Ba$_3$Mg$_2$Au$_4$ (C2/m, monoclinic)
functional: DFT (r2SCAN)
ε$_2$ at 0.5 eV excluding the intraband (Drude) term: 52
ε$_2$ at 0.75 eV excluding the intraband (Drude) term: 37
ε$_2$ at 1 eV excluding the intraband (Drude) term: 32
ε$_2$ at 1.25 eV excluding the intraband (Drude) term: 24
ε$_2$ at 1.5 eV excluding the intraband (Drude) term: 21
ε$_2$ at 2 eV excluding the intraband (Drude) term: 12

Ti$_5$NbIr$_6$ (Immm, orthorhombic)
functional: DFT (r2SCAN)
ε$_2$ at 0.5 eV excluding the intraband (Drude) term: 47
ε$_2$ at 0.75 eV excluding the intraband (Drude) term: 20
ε$_2$ at 1 eV excluding the intraband (Drude) term: 32
ε$_2$ at 1.25 eV excluding the intraband (Drude) term: 32
ε$_2$ at 1.5 eV excluding the intraband (Drude) term: 31
ε$_2$ at 2 eV excluding the intraband (Drude) term: 34

Ag$_4$Au$_3$ (C2/m, monoclinic)
functional: DFT (r2SCAN)
ε$_2$ at 0.5 eV excluding the intraband (Drude) term: 86
ε$_2$ at 0.75 eV excluding the intraband (Drude) term: 50
ε$_2$ at 1 eV excluding the intraband (Drude) term: 23
ε$_2$ at 1.25 eV excluding the intraband (Drude) term: 11
ε$_2$ at 1.5 eV excluding the intraband (Drude) term: 6.0
ε$_2$ at 2 eV excluding the intraband (Drude) term: 2.6

CaYRh2As2 (P-3m1)
functional: DFT (r2SCAN)
ε$_2$ at 3 eV excluding the intraband (Drude) term: 7.5
ε$_2$ at 5 eV excluding the intraband (Drude) term: 5.8